Computed values

LDA run on HfMg2GeSe6 (R3) finished: calculated electronic band gap = 0.00 eV
PBEsol+DMFT run on CaB2TiO6 (R-3c), on the lattice of CaB2HfO6 finished: max. long-lived d moment (PM state) = 0.000 μ_B, max. instantaneous d moment = 1.145 μ_B
LDA run on wurtzite GaAs, +2.25% shear strain between [0001] and [11-20] finished: min. optical phonon freq. at Γ (imag. as negative) = 53.93 cm⁻¹
r²SCAN run on Al4Nb (R-3m) finished: N(E) within ~0.2 eV of EF = 0.492 states/eV per atom, isotropically averaged Drude plasma energy = 6.846 eV, ħω_p,ab = 7.576 eV, Drude plasma energy ħω_p along the c axis = 5.082 eV, orientationally averaged ρλ figure of merit = 8.472 10⁻¹⁶ Ω m², ab-plane ρ × λ = 7.300 10⁻¹⁶ Ω m²